Simulation summary

product complex of the gas-phase protolysis Rh(C2H4)2Cp + HI → Rh(C2H4)2I + CpH, calculated as a singlet by ωB97X-D3(BJ) → r_H–C (bond formed during the reaction) 1.09 Å, H-C MBO (bond formed on reaction) 0.95
transition state of the gas-phase reaction Hf(CH3O)(MeCp)2(CH3) + C6H5OH → Hf(OC6H5)(CH3O)(MeCp)(CH3) + MeCpH, singlet path; second reactant: a molecular model of a phenolic hydroxyl; surface modeled: an oxidised carbon mask, or a resist; MeCpH: 1-methylcyclopentadiene by ωB97X-D3(BJ) → incipient H–C bond distance 1.43 Å, Mayer bond index for the forming H-C bond 0.45
the transition state of the gas-phase protolysis Si(CH3)4 + HCl → SiCl(CH3)3 + CH4, singlet path by ωB97X-D3(BJ) → incipient H–C bond distance 1.21 Å, Mayer bond index for the forming H-C bond 0.57
the transition state of the gas-phase reaction Hf(N(CH3)2)3Cp + Si(OH)(NH2)3 → Hf(OSi(NH2)3)(N(CH3)2)3 + CpH, singlet path; second reactant: a molecular model of a silanol on nitride; surface modeled: silicon nitride by ωB97X-D3(BJ) (remark: another of the model's groups binds in the highest saddle, which may lie too low) → incipient H–C bond distance 1.41 Å, Mayer bond index for the forming H-C bond 0.49
the transition state of the gas-phase silylation Pt(CH3)2(CO)2 + SiH4 → Pt(SiH3)(CH3)(CO)2 + CH4, singlet path, step 1 of 2 by ωB97X-D3(BJ) → r_H–C (bond formed during the reaction) 2.68 Å, H-C MBO (bond formed on reaction) 0.00
the product complex of the gas-phase protolysis Ir(C2H4)2Cp + N2H4 → Ir(NH2NH)(C2H4)2 + CpH, singlet by ωB97X-D3(BJ) → r_H–C (bond formed during the reaction) 1.10 Å, H-C MBO (bond formed on reaction) 0.92
gas-phase reaction Mo(MeCp)(CO)2(NO) + C6H5OH → Mo(OC6H5)(CO)2(NO) + MeCpH, second reactant: a molecular model of a phenolic hydroxyl; surface modeled: an oxidised carbon mask, or a resist; MeCpH: 1-methylcyclopentadiene by ωB97X-D3(BJ) → newly formed H–C bond distance in product 2 1.11 Å, Mayer bond index for the H-C bond formed in the second product 0.92
the reactant complex of the gas-phase reaction Al(CH3)3 + Si(OH)(OSiH3)3 → Al(OSi(OSiH3)3)(CH3)2 + CH4, singlet; second reactant: a molecular model of a lone silanol; surface modeled: silica by ωB97X-D3(BJ) → r_H–C (bond formed during the reaction) 2.81 Å, H-C MBO (bond formed on reaction) 0.00
gas-phase adduct of AlH(CH3)2 with CH3OH preceding protonolysis to AlH(CH3O)(CH3) and CH4, calculated as a singlet by ωB97X-D3(BJ) → r_H–C (bond formed during the reaction) 2.94 Å, H-C MBO (bond formed on reaction) 0.00
product complex of the gas-phase protolysis CoCp(CO)2 + HCl → CoCl(CO)2 + CpH, calculated as a singlet by ωB97X-D3(BJ) → r_H–C (bond formed during the reaction) 1.10 Å, H-C MBO (bond formed on reaction) 0.94
reactant complex (RC) of Al(CH3)3(g) + Si(NH2)4(g) → Al(NHSi(NH2)3)(CH3)2(g) + CH4(g), singlet; second reactant: a molecular model of an amino group; surface modeled: silicon nitride by ωB97X-D3(BJ) → r_H–C (bond formed during the reaction) 3.02 Å, H-C MBO (bond formed on reaction) 0.00
transition state of the gas-phase protolysis Ir(EtCp)(chd) + HCl → Ir(chd)Cl + EtCpH, singlet path; EtCpH: 1-ethylcyclopentadiene, chd: 1,3-cyclohexadiene by ωB97X-D3(BJ) → incipient H–C bond distance 1.17 Å, Mayer bond index for the forming H-C bond 0.73
the product complex of the gas-phase protolysis Rh(CH2CHCH2)(CO)2 + HCl → RhCl(CO)2 + CH3CHCH2, singlet by ωB97X-D3(BJ) → r_H–C (bond formed during the reaction) 1.10 Å, H-C MBO (bond formed on reaction) 0.96
intermediate of the gas-phase protolysis Pt(MeCp)(CH3)3 + HCl → Pt(MeCp)(CH3)2Cl + CH4, singlet state, with the old Pt-C and the new H-C as its only reacting bonds by ωB97X-D3(BJ) → r_H–C (bond formed during the reaction) 1.16 Å, H-C MBO (bond formed on reaction) 0.71
the reactant complex of the gas-phase reaction Al(CH3CH(CH3)O)(CH3)2 + Si(OH)2(OSiH3)2 → Al(OSi(OH)(OSiH3)2)(CH3CH(CH3)O)(CH3) + CH4, singlet; second reactant: a molecular model of a geminal silanol; surface modeled: silica by ωB97X-D3(BJ) → r_H–C (bond formed during the reaction) 2.87 Å, H-C MBO (bond formed on reaction) 0.00
gas-phase TS for protolytic formation of Al(CH3)2I from Al(CH3)3 and HI with release of CH4, along the singlet reaction coordinate by ωB97X-D3(BJ) → incipient H–C bond distance 1.75 Å, Mayer bond index for the forming H-C bond 0.16